1. corundum (aluminium oxide), B_O defect: HSE06 d_min(B–O), q = +1 1.61 angstrom, distance of the B atom from the lattice site, charge +1 1.04 angstrom, d_min(B–Al), q = 0 1.98 angstrom, distance of the B atom from the lattice site, charge 0 0.16 angstrom, d_min(B–Al), q = -1 1.95 angstrom, distance of the B atom from the lattice site, charge -1 0.07 angstrom
2. Pd_4 on Ru(0001)-(2×2)-O (0.25 ML, hcp sites), lowest flat-lying form: r2SCAN+rVV10 (remark: the slab's magnetism may be an artefact) shortest Pd-Pd bond length in the cluster 2.68 angstrom, shortest bond length to surface Ru 2.56 angstrom, total Bader charge of the cluster -0.23 e, sum of the Hirshfeld spin moments of the cluster atoms 0.0 μ_B, E_adh, frozen free-cluster reference (positive = bound) 10.55 eV
3. molybdenum–mercury neutral-atom pair in isolation, lowest electronic state found, classical scattering by the repulsive part of the potential, by centre-of-mass energy: scalar-relativistic LDA (remark: not checked against measurements) momentum-transfer cross section at 100 eV 5.41 Å², momentum-transfer cross section at 300 eV 3.49 Å², momentum-transfer cross section at 1000 eV 2.04 Å², momentum-transfer cross section at 3000 eV 1.14 Å²
4. dissociation step CCC(ad) → C2(ad) + C(ad) on RhSi(011) with silicon termination (MnP-type unit cell with b < a < c): r2SCAN+rVV10//rev-vdW-DF2 (remark: the same calculation in rev-vdW-DF2 missed its lab check) forward activation barrier from the adsorbed reactant 2.40 eV
5. NiSi2 (space group Fm-3m), randomly placed interstitial O atoms, 5.8 per 100 lattice sites: PBEsol (remark: not fully relaxed) RMS atomic displacement from lattice sites 0.23 angstrom, largest principal strain against the perfect crystal at equal volume (in any cell, uncertain by up to 2 points) 1.2 %, average interstitial–Si coordination number 2, average interstitial–Ni coordination number 1
6. GaF2 + I channel of gas-phase GaF2I dissociation: B2GP-PLYP-D3(BJ)//ωB97X-D3(BJ) (remark: not checked against measurements) bond dissociation energy D_0 2.96 eV
7. a-InGaZnO (In:Ga:Zn = 3:2:1), O atom (bonded to 1 In and 2 Ga; 2.86 Å from the defect) at an O vacancy (charge 0; the missing O was bonded to 2 In and 1 Ga; nearest metals In at 1.8 Å, In at 2.3 Å, Ga at 2.6 Å, Ga at 3.0 Å and Ga at 3.3 Å): r2SCAN (remark: not checked against measurements; a learned potential made the glass; it may ionize in a larger cell; with the core hole its sign may differ) initial-state chemical shift of the O 1s binding energy from its mean in the defect-free film 0.55 eV, initial-state ΔBE(O 1s) vs. the same atom without the defect 0.34 eV
8. loss of NH2 from TaO(NH2)3 to give TaO(NH2)2 in the gas phase: r2SCAN-D4//ωB97X-D3(BJ) (remark: not checked against measurements) bond dissociation energy D_0 4.30 eV
9. zinc telluride (space group F-43m, No. 216), Al substituting for Zn at the (111) coherent twin boundary, a rotation twin, charge +1: r2SCAN aluminum Bader net charge at the nearest site to the fault plane 2.02 e, d_NN(Al), site closest to fault plane 2.649 angstrom, Bader charge on Al in the bulk-like region far from the fault 2.02 e, nearest-neighbor distance of Al far from the fault 2.646 angstrom
10. low-density non-crystalline InGaZnO4 (mass density 5.53 g/cm³), Ga atom (bonded to 4 O; 3.82 Å from the defect) at an O vacancy holding two H (charge +2; as one H on metal and a hydroxyl; the missing O was bonded to 1 In, 1 Ga and 1 Zn; nearest metals Zn at 1.9 Å, In at 2.1 Å, Ga at 2.7 Å, Zn at 3.4 Å and Zn at 3.4 Å): LAK on r2SCAN geometries (remark: such values missed their lab check; a learned potential made the glass) ⁷¹Ga quadrupolar coupling constant C_Q 18.1 MHz
11. zinc-blende GeSi (space group F-43m, No. 216), Ru_i defect: r2SCAN with HSE06 band edges (remark: a lower state may be missing; such peaks were too low in GaN) luminescence band maximum for radiative capture of an electron by the defect with charge +1 0.87 eV
12. reaction Al(CH3)* + H* → Al* + CH4* on Al-terminated γ-TiAl(110): harmonic transition-state theory on optB88-vdW//rev-vdW-DF2 (remark: the same calculation in rev-vdW-DF2 missed its lab check on barriers) lg(k_f/s⁻¹) at 200 °C, site-normalised, unit coverages -11.6, lg(k_f/s⁻¹) at 300 °C, site-normalised, unit coverages -7.3, lg(k_f/s⁻¹) at 400 °C, site-normalised, unit coverages -4.3, log10 of the reverse reaction rate per site in s⁻¹ at unit coverages and 300 °C -0.4
13. wurtzite ZnO with Li on 4.17% of the cation sites and In on 4.17% of the cation sites, stress-free, one quasi-random Zn44Li2In2O48 cell: PBEsol (remark: not checked against measurements) static dielectric tensor component ε_11 = ε_22 at constant strain (3 ∥ c) 10.16, static k value along c at fixed strain 11.12
14. monoclinic zirconium oxide, Zn_Zr defect: DD-RSH-CAM (remark: this charge state isn't settled) d_min(Zn–O), q = -2 2.02 angstrom, distance of the Zn atom from the lattice site, charge -2 0.14 angstrom
15. aluminium (space group Fm-3m, No. 225), Pb substituting for Al at an intrinsic stacking fault (ISF) on (111), relative to its site in the bulk: PBEsol on rescaled r2SCAN geometries (VASP) (remark: not checked against measurements) relative energy of the site with local hexagonal stacking at a distance of 1.2 Å from the middle of the fault -0.129 eV, site energy ΔE in a cubic (ABC) stacking environment, 3.5 Å from the central plane of the planar defect -0.020 eV
16. solution equilibrium C8H6O4 ⇄ C8H5O4⁻ + H⁺ (solvent: water), ligand, in any protonation state: phthalate: ωB97M-V/SMD//B3LYP-D4 with 12 explicit outer waters (remark: the method's mean absolute error on like measurements is 1.1 log units) acid ionization constant (pK_a) at 25 °C 2.5, standard molar Gibbs energy of reaction at 25 °C 14.3 kJ mol⁻¹
17. bare Cu(111) slab, surface Cu atom (bonded to 9 Cu, and to Br of the adsorbate; level with the adsorbate-free surface's top heavy atom; one of 4 alike) beside intact adsorbed TiBr4, coverage 1.14 per nm²: RPBE ΔSCF on r2SCAN+rVV10 geometries (remark: its lab check passed, but had no case like this) Fermi-referenced Cu 2p3/2 XPS binding energy calibrated to a single measured peak 932.63 eV, Cu 2p3/2 relative binding energy (substrate line set to zero) -0.18 eV
18. hydroxylated (-111) surface of monoclinic HfO2 with 2.3 terminal and 2.3 bridging OH groups per nm², C atom (bonded to 3 H and O; one of 3 alike) of intact adsorbed Si(nPr)(OMe)3, coverage 0.76 per nm²: PBEsol ΔSCF on r2SCAN+rVV10 geometries (remark: not checked against measurements) core-level C 1s binding-energy shift (relative to C bonded to 3 H and O in gaseous Si(nPr)(OMe)3) -0.85 eV
19. fluorosilicate glass (SiOF) with 7% F (modelled as Si36F8O68), one HF molecule, at one cell's lowest site, centred 2.51 Å from the nearest atom of the undisturbed glass, closest contact H to F 1.76 Å, at rest: r2SCAN+rVV10 (remark: the glass is a bond-switching model) QTAIM charge of the molecule -0.01 e, bond length of the molecule 0.942 angstrom, greatest distance moved by any atom of the glass 0.19 angstrom, strain energy of the glass network 0.08 eV
20. titanium disilicide (space group Fddd, No. 70), P substituting for Si at the (001) stacking fault, with a shift of 1/4[110], axes b < a < c: r2SCAN (remark: not checked against measurements) E_seg at the site nearest the fault plane, negative for binding -0.059 eV
21. uncharged aqueous species [Sn(HPO4)(H2O)3], distorted seesaw, singlet, ligand bound by 1 phosphoryl O, protonated at phosphoryl O; ligand, in any protonation state: phosphate: ωB97M-V/SMD//B3LYP-D4 with no outer waters E_HOMO -9.964 eV, ε_LUMO (orbital may be diffuse) 0.666 eV, continuum solvation free energy ΔG_solv -186.8 kJ mol⁻¹, dipole moment μ 15.02 D
22. a single Ru adatom at a close-packed step of Ta(110): transition-state theory on PBEsol (remark: the same calculation in r2SCAN+rVV10 missed its lab check on barriers) terrace diffusion hop rate per path at 25 °C 28 s⁻¹, terrace diffusion hop rate per path at 100 °C 4000 s⁻¹, terrace diffusion hop rate per path at 250 °C 1.2e+06 s⁻¹, terrace diffusion hop rate per path at 400 °C 2.7e+07 s⁻¹
23. β-Si3N4 (space group P63/m), P on Si's site, net spin 1 μB at charge -2 and 0 μB at charge -3: HISS (remark: it has rearranged away from the named sites; one charge is never the lowest (negative U); such values missed their lab check) E_opt (vertical), electron photoionization to the conduction band from charge -3 2.79 eV, vertical transition energy for radiative hole capture, initial charge state -3 3.83 eV, vertical optical ionization energy, hole to the valence band, initial charge state -2 6.62 eV
24. otherwise clean Si(001)-2×1 with one C atom substituted at the nearest equivalent top-layer site that is not bonded to the site, reaction SiH3* → SiH2* + H* (decomposition of an adsorbed fragment; the group's H moves to a surface Si atom that is three or more bonds from its site, and its Si atom bonds to a surface Si atom that is bonded to its site) at the two atoms of one dimer (Si-SiH3 and Si-H), 2.36 nm² cell: transition-state theory on r2SCAN+rVV10 (remark: this method missed its lab check on barriers; a bare dimer is flat rather than buckled in some state; a lower path may exist; a spin crossing wasn't calculated; a structure isn't fully relaxed; its electronic state is in doubt) common logarithm of the reaction rate constant over the barrier (s⁻¹) at T = 400 °C 5.7, common logarithm of the reaction rate constant over the barrier (s⁻¹) at T = 600 °C 7.3, common logarithm of the reaction rate constant over the barrier (s⁻¹) at T = 800 °C 8.2, common logarithm of the reaction rate constant over the barrier (s⁻¹) at T = 1000 °C 8.9